DFT results

Task: estimate the r2SCAN result for Sc2MgIr4Al in P4/mmm, No. 123.
Answer: real part of the dielectric function at 633 nm -7.2 and Im(ε) at 633 nm 22